First-principles data

[PET-MAD-S 1.6 (machine-learned potential)] NbRuGe in P-6m2, (11-20) surface, 10.6 Å film: surface formation energy = 2.4 J/m^2
[PET-MAD-S 1.6 (machine-learned potential)] Ta5VC3 in P3m1, trigonal, neutral antisite vanadium on the Ta sublattice (site 3 of 5), 36-atom cell, from the pure elements: formation energy = 0.4 eV
[PBEsol+D3(BJ)] ordered In0.4Al0.2Ga0.4P0.8As0.2 in Cm, monoclinic: theoretical VBM–CBM gap = 1.0 eV
[WC] V4SiSb2 in I4/mcm, tetragonal, (101)-oriented surface, 6.3 Å film (remark: doubtful: it includes the strain energy of another functional's geometry): surface formation energy = 1.8 J/m^2
[MACE-MPA-0 (machine-learned potential)] Ba3SiO5 (tribarium silicate) in P-43m, cubic, Al_Si, 1 in 4: substitution energy E_sub = 1.4 eV
[MS1] Ti2Ni in I4/mmm, tetragonal, (101)-oriented surface, 14.2 Å film: average DOS within approximately ±0.2 eV of the Fermi level = 0.870 states/eV per atom
[HSE06 hybrid DFT] Lu2ZrO5, film with its surfaces parallel to the (001) planes, about 11 Å thick (on the ordered crystal's own axes), with La for the outermost Lu: CBM depth below vacuum = 0.8 eV
[TASK] CaMnF5 in C2/c (remark: not the ground state): maximum atom-resolved spin moment = 3.847 Bohr magnetons
[DFT (PBEsol)] CaFeSn3 in I4mm, tetragonal, (100)-oriented surface, 9.4 Å film: average DOS within approximately ±0.2 eV of the Fermi level = 0.750 states/eV per atom, spin polarisation in the vicinity of the Fermi level = -35.39 %
[BLYP] SnGe5Te6 in Pm, monoclinic, Sb_Ge (site 3 of 3), 1 in 10 (remark: doubtful: it includes the strain energy of another functional's geometry): substitution energy E_sub = 0.7 eV
[AM05] MnFe in P-6m2, Cr substituting for Fe, 1 in 18 (remark: doubtful: it includes the strain energy of another functional's geometry): substitution energy E_sub = 0.4 eV
[HSE06 hybrid DFT] Sr2Pt4Zn3Al in P-4m2: bulk modulus K = 96 GPa